Simulation summary

Calculations on PtZn₇ [#225] (+1.5% biaxial strain in the (110) plane) with SevenNet-0 (machine-learned potential) yield a V/N of 14.5 Å3/atom.
With LDA, we obtain for Cu₂Ga₂S₃Te [#5] a m_h* (harmonic average over directions) of 0.278 m_0.
With PBEsol, we obtain for Ca₃NbAu₄ [#123] (remark: without LO-TO splitting) a highest-frequency Γ mode without LO–TO splitting of 203 cm-1.
Calculations on BiFe₂AlO₆ [#123] with optPBE-vdW yield a formation energy per atom of -1.21 eV atom⁻¹.